GGA-PBEsol gives a Ba dopant on a La site (Ba$_\text{La}$) in LaCo$_4$Al [P$\bar{6}$m2] (1 in 6) a lattice constant a of 5.143 Å, a lattice constant c of 3.810 Å, a mean distance from the doped site to its 18 nearest neighbours of 3.170 Å and a change in volume per atom of 0.948 %.
r²SCAN gives PtBiSb [P2$_1$3] a lattice constant a of 6.638 Å.
r²SCAN predicts that Sn2CN2O [Pccn] has a lattice constant a of 5.461 Å, a lattice constant b of 13.51 Å and a lattice constant c of 5.561 Å.
r²SCAN gives Ba$_2$ZrRuO$_6$ [Fm$\bar{3}$m] a lattice constant a of 8.195 Å.
r²SCAN gives a B dopant on a Si site (B$_\text{Si}$) in reidite (zirconium silicate) [I4$_1$/a] (1 in 10) a lattice constant a of 4.718 Å, a lattice constant c of 10.53 Å, a mean distance from the doped site to its 4 nearest neighbours of 1.503 Å and a change in volume per atom of -0.844 %.
r²SCAN predicts that a vanadium dopant on a Cu site in stannite-type copper zinc germanium selenide (1 in 8) has a lattice constant a of 5.630 Å, a lattice constant c of 11.24 Å, a mean distance from the doped site to its 4 nearest neighbours of 2.471 Å and a change in volume per atom of 2.265 %.
r²SCAN gives Rb$_2$CdSnCl$_6$ [R$\bar{3}$] a lattice constant a of 7.639 Å, a lattice constant c of 18.06 Å, a density of 3.355 g/cm³, a mean distance to the nearest neighbour of 2.787 Å and a shortest distance between two atoms of 2.630 Å.
r²SCAN predicts that MgSc$_4$C$_2$S [P$\bar{6}$m2] has a lattice constant a of 3.390 Å and a lattice constant c of 14.13 Å.
r²SCAN predicts that a Sc dopant on a Nb site (Sc$_\text{Nb}$) (site 2 of 3) in Nb$_5$Ir$_4$Zn [P4/mmm] (1 in 20) has a lattice constant a of 2.874 Å, a lattice constant c of 19.28 Å, a mean distance from the doped site to its 12 nearest neighbours of 2.826 Å and a change in volume per atom of 0.342 %.
GGA-PBEsol gives Ni substituting for Cr in CrWN2 [Cm] (1 in 8) a lattice constant a of 4.931 Å, a lattice constant b of 2.874 Å, a lattice constant c of 5.504 Å, a mean distance from the doped site to its 6 nearest neighbours of 2.186 Å and a change in volume per atom of 0.390 %.
r²SCAN predicts that Bi$_3$Sb$_3$Te$_8$ [C2/m] (remark: doubtful: the k-mesh, or the interpolation on it, may be too coarse) has a lattice constant a of 15.20 Å, a lattice constant b of 8.851 Å and a lattice constant c of 8.921 Å.
r²SCAN gives a Ta dopant on a Nb site (Ta$_\text{Nb}$) (site 2 of 2) in Nb$_3$SnS$_6$ [P6$_3$22] (1 in 12) a lattice constant a of 5.827 Å, a lattice constant c of 14.48 Å, a mean distance from the doped site to its 6 nearest neighbours of 2.475 Å and a change in volume per atom of 0.006 %.
GGA-PBEsol predicts that SnSiGe2 [P3m1] has a lattice constant a of 4.074 Å and a lattice constant c of 13.71 Å.
r²SCAN predicts that a Bi dopant on a Si site (Bi$_\text{Si}$) in hexagonal pentaniobium trisilicide (8.33% Bi) has a lattice constant a of 7.596 Å, a lattice constant c of 5.291 Å, a mean distance from the doped site to its 11 nearest neighbours of 2.933 Å and a change in volume per atom of 2.363 %.
r²SCAN predicts that potassium hexafluorophosphate (KPF$_6$) [R$\bar{3}$] has a lattice constant a of 7.146 Å and a lattice constant c of 7.028 Å.
r²SCAN gives La substituting for Ti in half-Heusler TiPtGe [F-43m] (1 in 8) a lattice constant a of 6.044 Å, a mean distance from the doped site to its 4 nearest neighbours of 2.778 Å and a change in volume per atom of 4.830 %.
r²SCAN predicts that an Au dopant on a Fe site (Au$_\text{Fe}$) (next to 4 Co and 4 Fe) in Fe$_7$Co$_2$ [P$\bar{3}$m1] (1 in 28) has a lattice constant a of 4.043 Å, a lattice constant c of 7.443 Å, a mean distance from the doped site to its 8 nearest neighbours of 2.550 Å and a change in volume per atom of 1.814 %.
r²SCAN gives a Hf dopant on a Ta site (Hf$_\text{Ta}$) (11-fold site) in TaRuB [Pmma] (1 in 12) (remark: doubtful: the cells may differ in a second way, such as a distortion that only some of them made, so their differences needn't come from the stated change) a lattice constant a of 10.85 Å, a lattice constant b of 3.189 Å, a lattice constant c of 6.322 Å, a mean distance from the doped site to its 11 nearest neighbours of 2.654 Å and a change in volume per atom of 0.463 %.
r²SCAN predicts that Ge substituting for C in CV2 [P-3m1] (1 in 9) has a lattice constant a of 2.930 Å, a lattice constant c of 4.534 Å, a mean distance from the doped site to its 6 nearest neighbours of 2.268 Å and a change in volume per atom of 4.472 %.
rev-vdW-DF2 gives an I dopant on a Te site (I$_\text{Te}$) (site 2 of 3) in SbTe [P$\bar{3}$m1] (1 in 24) a lattice constant a of 4.365 Å, a lattice constant c of 23.60 Å, a mean distance from the doped site to its 6 nearest neighbours of 3.297 Å and a change in volume per atom of 0.424 %.
r²SCAN predicts that CsGeBrI$_2$ [P1] has a lattice constant a of 5.766 Å, a lattice constant b of 6.038 Å and a lattice constant c of 6.040 Å.
r²SCAN gives RuRh$_2$ [P$\bar{3}$m1] a lattice constant a of 2.682 Å and a lattice constant c of 6.574 Å.
r²SCAN predicts that Ti$_4$AlC$_2$S [P$\bar{6}$m2] has a lattice constant a of 3.129 Å, a lattice constant c of 12.45 Å, a density of 4.319 g/cm³, a mean distance to the nearest neighbour of 2.268 Å and a shortest distance between two atoms of 2.122 Å.
r²SCAN predicts that MgZn2WO6 [R3] has a lattice constant a of 5.165 Å and a lattice constant c of 13.82 Å.